First-principles data

With HSE, we obtain for the CuBaAs(001) surface (space group #198) (16.5 Å film) an ionization potential of 3.22 eV.
Calculations on a neutral nickel-on-aluminum antisite defect (NiAl) in Al4Cu2Ni (space group #139) (28-atom cell) with OFR2 yield a density of states within about 0.4 eV of the Fermi level of 0.328 states/eV per atom.
With SOGGA, we obtain for a neutral Mg vacancy (site 3 of 3) in Mg5Pt3 (space group P-1) (32-atom cell) a density of states within about 0.4 eV of the Fermi level of 0.340 states/eV per atom.
With r²SCAN, we obtain for tin-site silicon (SiSn) in LiNbO3-type zinc metastannate (1 in 8) a lattice constant a of 5.226 Å, a lattice constant c of 13.90 Å, a mean distance from the doped site to its 6 nearest neighbours of 1.854 Å and a change in volume per atom of -3.034 %.
With r²SCAN+rVV10, we obtain for titanium-site bismuth (BiTi) in TiSe2O6 (space group #146) (1 in 4) a calculated widest gap near the Fermi level of 2.203 eV and a calculated gap between filled and empty levels of 0.018 eV.
Calculations on the (010) surface of Sc3Ru2Co (space group Cmmm) (13.3 Å film) with r²SCAN yield a density of states within about 0.2 eV of the Fermi level of 0.601 states/eV per atom.
With PET-MAD-S 1.6 (machine-learned potential), we obtain for Sn2Pb3S3TeSe (space group #8) a shear modulus (Hill average) of 16.43 GPa, a Young's modulus (Hill average) of 42.17 GPa, a highest zone-centre vibration of the computed cell of 237.7 cm⁻¹, an energy of mixing from Pb3Sn2S3Se2 and Pb3Sn2S3Te2 in the R3m structure of 4.894 meV/atom, a Poisson's ratio (Hill average) of 0.283 and a longitudinal speed of sound in a polycrystal of 2.820 km/s.
With MACE-MPA-0 (machine-learned potential), we obtain for the PdFe2Ti3(110) surface (space group #123) (10.1 Å film) a surface energy of 2.04 J/m².
With r²SCAN, we obtain for CuNi2Ru (space group #123) a density of states within about 0.2 eV of the Fermi level of 1.136 states/eV per atom and a mean Fermi velocity of 2.587 10⁵ m/s.
Calculations on Ti2N2O (space group #36) with SevenNet-l3i5 (machine-learned potential) (remark: without LO-TO splitting) yield a top optical phonon of 782 cm⁻¹.
Calculations on the ordered In0.5Al0.5N(100) surface (space group #33) (8.6 Å film) with optB88-vdW yield an ionization potential of 5.57 eV.
With MS1, we obtain for Cd8Se3STe4 (space group Pm) a hole mass (harmonic mean over directions) of 0.201 m_e.